First-principles data

isolated system of one neutral technetium atom and one neutral ruthenium atom, most stable electronic state found within the spin-unrestricted approach by scalar-relativistic ωB97M-V (remark: unlike r2SCAN's) => N↑ − N↓ at 0.45 Å separation 3, N↑ − N↓ at 0.7 Å separation 3, N↑ − N↓ at 2 Å separation 1
CH3CO + O⁺ + 2e⁻ channel in the electron ionization of gas-phase OAc, parent molecule: the neutral radical of the acetato ligand by ωB97M-V//ωB97X-D3(BJ) (remark: not checked against measurements) => thermochemical reaction threshold ΔE(0 K) 18.16 eV